First-principles data

When GePb2 (space group P3m1) is calculated with DFT-PBEsol, the bulk modulus K is 36 GPa.
When AgPdCuSn (space group I-4m2) is calculated with MACE-MPA-0 (machine-learned potential), the bulk modulus K is 100 GPa.
When Au2Tl2I3Br5 (space group P1) is calculated with rVV10, the bulk modulus K is 17 GPa.
We ran PET-OMAD-S+D3(BJ) (machine-learned potential) on Sb4Te4Se3S (space group P1) and found that its bulk modulus K is 43 GPa.
We ran HSE06+D3(BJ) on La2CCl2 (space group P-3m1) and found that its bulk modulus K is 42 GPa.
We ran DFT-PBEsol on BeAg2PbTe4 (space group I-42m) and found that its bulk modulus K is 47 GPa.
We ran vdW-DF3-opt1 on ordered Rb2Se0.5Te0.5 (space group R-3m) and found that its bulk modulus K is 15 GPa.
When KCaI2Br (space group P1) is calculated with PET-OMat-S (machine-learned potential), the bulk modulus K is 12 GPa.
When Zr6AuGa (space group Pm-3) is calculated with DFT-PBEsol, the bulk modulus K is 120 GPa.
We ran DFT-PBEsol on MgTe (space group F-43m) and found that its bulk modulus K is 37 GPa.
We ran DFT (LDA) on LiAg2Ge (space group Fm-3m) and found that its bulk modulus K is 92 GPa.
We ran EAM (force field) on Zr2AgAl (space group P4/mmm) and found that its bulk modulus K is 98 GPa.